monoclinic NaY2ScS4 (#12), +3% [010] uniaxial strain, lateral dimensions fixed
functional: GGA-PBE
average nearest-neighbor distance ⟨d_NN⟩: 2.711 Å
shortest Na nearest-neighbour distance: 2.756 Å
d_max from Na to its first coordination shell: 2.843 Å

trigonal Cu2AlGaO4 (#164)
functional: TPSS
electron effective mass: 0.53 m0